| Crystal | Case | Theory | Surface energy per unit area [J m⁻²] |
|---|---|---|---|
| double perovskite CoO6RuY2 | (010)-oriented surface, terminated by a half-occupied layer of O over a half-occupied layer of O and Y | r2SCAN+U | 1.71 |
| monoclinic silver(II) oxide | (10-1)-oriented surface, terminated by O over 2 Ag | r²SCAN | 0.99 |